We ran r2SCAN+U on orthorhombic CuTa2O6 in Pmmm (remark: the magnetic order is undecided) and found that its net moment is 0.0 μB/atom.